Simulation summary

ordered Sn0.5Si6.5Pb (#111), +2.4% (001) biaxial strain, out-of-plane dimension fixed by HSE06 => calculated band gap 0.46 eV
Ba2AlO4 (#139) by SCAN+rVV10 => density of states within about 0.2 eV of the Fermi level 1.028 states/eV per atom
Bi2TaNbO8 (#13) by PBEsol => electron effective mass 0.48 electron masses
AlO (#44), keeping the GaO lattice by HSE06 => calculated band gap 3.35 eV